Within r2SCAN meta-GGA, Zn2SnO4 (P4122) with Si on 3.12% of the Zn sites (7.7×10²⁰ cm⁻³) (periodic array of neutral dopants, site beside 4 O, at the undoped r2SCAN lattice, site symmetry 2) (remark: the same calculation in HSE06 missed its lab check; another form is close in energy, and other methods may prefer it) is found to have a [m_opt(SOC) − m_opt(no SOC)]/m_opt(no SOC) for the rigid-band pristine host with the same number of electrons of 0.0 %. Within ωB97M-V//ωB97X-D3(BJ), the gas-phase dissociation ScH(tBu)2⁻ (rearranged) → ScH(tBu) + tBu⁻ (remark: not checked against measurements) is found to have a 0 K dissociation energy of 3.17 eV. Within HSEsol, the Hf–vacancy complex (Hf_Y–V_O) in cubic yttrium(III) oxide (in its lowest form at each charge) (remark: not checked against measurements) is found to have a relaxation volume for q = +1, E_F at the VBM of -6.0 Å³, a V_rel (q = +1, E_F = CBM) of -1.7 Å³, a (dE_f/dε_∥)_min over orientations, (001) biaxial strain, tension positive, q = +1, E_F = E_VBM of 53 meV/%, a largest (most positive) strain derivative of the formation energy among defect orientations, (001) biaxial tension, charge state +1, Fermi level at the valence band maximum of 64 meV/%, a rate of change of the formation energy with uniaxial-stress tensile strain along [110], q = +1, Fermi energy at the valence band edge, lowest value over orientations of 0 meV/% and a max. dE_f/dε over orientations (uniaxial stress ∥ [110], tensile ε > 0, q = +1, E_F = E_VBM) of 43 meV/%. a single Pt adatom on 1.5% biaxially tensile-strained Rh(111) was studied in DFT (PBEsol), where its d_min(adatom–Rh) at the lowest-energy adsorption site equals 2.53 Å, its h_ad at the global-minimum site (zero at the clean surface's outermost atom) equals 1.99 Å, its Bader charge at the most stable site equals -0.22 e, its abs(m_s) of the adatom from Hirshfeld partitioning, lowest-energy adsorption site equals 0.00 Bohr magnetons and its energy cost of moving from the fcc to the hcp hollow equals 0.038 eV.